[rev-vdW-DF2] Cu_6 cluster on OH/H-terminated Si(100)-(2×1) (one OH and one H per dimer, all OH on the same side of the dimer row), lowest-energy isomer identified, without surface reaction (remark: the same calculation in r2SCAN+rVV10 missed its lab check; an atom lies within the surface; rests on an intact structure that is metastable against reacting with the surface): energy per atom above the bulk-metal reference = 1.10 eV, average energy per atom needed to remove all atoms of the cluster from the surface to vacuum as free atoms = 2.50 eV, ΔE of fission into supported clusters of size 4 and 2 = 0.83 eV, ΔE of fission into supported clusters of size 3 and 3 = 1.44 eV
[GGA-PBEsol] gold cluster (n = 3) on a bare TiN(111) substrate with an titanium-terminated surface, lowest-energy isomer identified, without surface reaction (remark: the same calculation in r2SCAN+rVV10 missed its lab check; the slab's magnetism may be an artefact): energy per atom above the bulk-metal reference = -0.86 eV, average energy per atom needed to remove all atoms of the cluster from the surface to vacuum as free atoms = 4.60 eV
[GGA-PBEsol] Ir_n (n = 3) on an α-cristobalite SiO₂(101) slab with 4.9 surface Si-H bonds per nm², best structure found, including reacted configurations (remark: the same calculation in r2SCAN+rVV10 missed its lab check; it reacts with the surface, and a lower structure may well be missing): energy per atom above the bulk-metal reference = 2.48 eV, average energy per atom needed to remove all atoms of the cluster from the surface to vacuum as free atoms = 5.89 eV
[r2SCAN+rVV10] 5-atom rhodium cluster on an unsupported MoS₂ monolayer with one out of 16 upper-layer S atoms missing, lowest-energy isomer identified, without surface reaction (remark: this method missed its lab check): energy per atom above the bulk-metal reference = 1.72 eV, average energy per atom needed to remove all atoms of the cluster from the surface to vacuum as free atoms = 4.07 eV
[rev-vdW-DF2] m-HfO₂(-111)-supported W_4 cluster (bare support), lowest-energy isomer identified, without surface reaction (remark: the same calculation in r2SCAN+rVV10 missed its lab check): energy per atom above the bulk-metal reference = 3.07 eV, average energy per atom needed to remove all atoms of the cluster from the surface to vacuum as free atoms = 5.66 eV